Simulation summary

crystal & symmetry & system & functional & remark & formation energy [eV] \\
\hline
LaAl3Ge2 & P63/mmc & neutral Ge vacancy, 48-atom cell, from the pure elements & DFT-r2SCAN & - & 1.0 \\
ScTi2Ga4 & I4/mmm & neutral Ga-on-Sc antisite, 28-atom cell, from the pure elements & DFT-HSE06 & doubtful: it includes the strain energy of another functional's geometry & 2.8 \\
TiRhCu & I4mm & neutral Ti vacancy, 27-atom cell, from the pure elements & DFT-HSE06 & doubtful: it includes the strain energy of another functional's geometry & 4.0 \\
Ca2Ge4Ir3Pd & P-4m2 & B_i (q = 0), 30-site supercell, all Δμ = 0 relative to the elemental phases & DFT-PBEsol & - & 1.1 \\